Simulation summary

an isolated pair of neutral Be and Ag atoms, lowest electronic state found, head-on collision, by centre-of-mass energy; scalar-relativistic MP2 (remark: not checked against measurements); turning-point distance for a collision energy of 1 eV 1.593 angstrom; turning-point distance for a collision energy of 3 eV 1.466 angstrom; turning-point distance for a collision energy of 10 eV 1.248 angstrom; turning-point distance for a collision energy of 30 eV 1.019 angstrom; turning-point distance for a collision energy of 100 eV 0.777 angstrom; turning-point distance for a collision energy of 300 eV 0.557 angstrom
non-crystalline Ta2O5 with 4.7 surface OH groups per square nanometer, reaction [C2H5O]* + Ru(EtCp)2 → EtCp* + [C2H5O]Ru(EtCp) (Ru(EtCp)2 = bis(ethylcyclopentadienyl)ruthenium) at a full inhibitor layer of ethanol (bound by EtOH + OH* → C2H5O* + H2O; 4.7 per nm²), 1.27 nm² cell, gas at 10 Pa; transition-state theory on r²SCAN+rVV10 (remark: not checked against measurements; from a constrained structure, not a true saddle; one patch of a glass that a learned potential made; the products lie above the transition state; the slab has a lower form; with estimated vibrations); Arrhenius activation energy for reaction from the adsorbed state (250 °C) 2.69 eV; log10 of the pre-exponential factor for the reaction from the adsorbed state in s⁻¹ at 250 °C 12.0; log10 k_fwd (k_fwd in s⁻¹, adsorbed reactant) at 250 °C -13.9; log10 of the reactive sticking probability at 250 °C -27.1